Computed values

crystal; space group; system; theory; remark; result; experimental value
MgIn3; I4/mmm; (100) surface, 9.2 Å film; PBE+D3(BJ); -; electronic density of states near the Fermi level (within about 0.2 eV) 0.490 states/eV per atom; -
Ni3 Pd1; -; (111)-oriented film, roughly 8 angstroms thick; r2SCAN; -; total magnetic moment per atom 0.73 μB per atom; -
tetragonal As1 Si1 Ta1; No. 129; neutral silicon on the tantalum site, 24-atom supercell; LAK; -; electronic density of states near the Fermi level (within about 0.4 eV) 0.285 states/eV per atom; -
monoclinic Hf2 N8 Pb1 Si3; No. 5; -; PBEsol; -; effective mass of electrons 0.43 m0; -
tetragonal S3 W1; No. 130; neutral sulfur on the tungsten site, 32-atom host supercell, W-rich regime; r2SCAN; doubtful: it includes the strain energy of another functional's geometry; defect formation energy 4.34 eV; -
monoclinic Ca2 Mn1 O8 Ti2; No. 12; -; PBEsol; -; mean atomic volume 11.8 Å^3/atom; -
(112̄0)-oriented trigonal Al1 As1 Ga1 N1 surface; No. 156; film thickness 3.6 Å; PET-MAD-S 1.6 (machine-learned potential); -; E_surf 0.14 J m⁻²; -
tetragonal Hf2 O8 Si1 Sn1; No. 119; -; PBE; -; effective mass of electrons 0.55 m0; -
trigonal As5 Ga5 In1 Sb1; No. 156; neutral arsenic on the gallium site (site 5 of 5), 36-atom supercell; r2SCAN; -; "average outward displacement of the defect's nearest neighbors 0.141 Å; largest displacement of a host atom 0.159 Å"; -
(111)-oriented L12 Fe₃Ni surface; -; film thickness 6.0 Å; PBEsol; -; computed band-gap energy 0.00 eV; -
In1 Sb1 Se2 Te1; -; 2D sheet; PET-OMat-S (machine-learned potential); -; E_form -0.32 eV/atom; -
cubic perovskite RbCaF₃; -; -; LDA; -; "computed largest spacing between adjacent energy levels near the Fermi level 6.217 eV; computed energy gap between occupied and unoccupied states 6.217 eV"; band gap = 10.8 eV (perovskite, impurity luminescence excitation spectrum)